rock-salt MgSe [Fm-3m], +1.2% biaxial strain in the (111) plane | MACE-MPA-0 (machine-learned potential) | volume per atom: 21.2 Å³ per atom
InSc5N6 [P-6m2] | GGA-PBEsol | volume per atom: 13.4 Å³ per atom
ZnCd3O4 [P-43m], -0.5% biaxial strain in the (001) plane | r²SCAN+rVV10 | volume per atom: 14.8 Å³ per atom
BaHfZn₂ [P4/mmm], -1% uniaxial strain parallel to [110] | GGA-PBEsol | volume per atom: 22.4 Å³ per atom